r2SCAN+rVV10 run on monoclinic YSbSe3 (P21/m, No. 11) finished: m*_e (∥ layers) = 0.38 m_e, conduction-band density-of-states effective mass = 1.2 m_e, conduction-band effective DOS at room temperature = 3.4e+19 per cm³, spacing of the two lowest CBs = 0.34 eV, hole effective mass m_h* = 0.69 m_e, hole mass m_h along the layers = 0.66 m_e
r2SCAN+rVV10 run on NpBr4 (C2/m) finished: m*_e (∥ layers) = 4.0 m_e, conduction-band density-of-states effective mass = 5.0 m_e, conduction-band effective DOS at room temperature = 2.8e+20 per cm³, CB1–CB2 separation within the CBM spin channel = 0.00 eV, E_CBM(opposite spin) − E_CBM = 1.04 eV, hole effective mass m_h* = 4.0 m_e
r2SCAN+rVV10 run on ScSbSe3 (P21/m) finished: m*_e (∥ layers) = 0.54 m_e, conduction-band density-of-states effective mass = 1.7 m_e, conduction-band effective DOS at room temperature = 5.6e+19 per cm³, spacing of the two lowest CBs = 0.40 eV, hole effective mass m_h* = 0.56 m_e, hole mass m_h along the layers = 0.58 m_e
r2SCAN+rVV10 run on AuAlTe2 (Cc) finished: m*_e (∥ layers) = 0.36 m_e, conduction-band density-of-states effective mass = 0.67 m_e, conduction-band effective DOS at room temperature = 1.4e+19 per cm³, spacing of the two lowest CBs = 0.37 eV, hole effective mass m_h* = 0.35 m_e, hole mass m_h along the layers = 0.30 m_e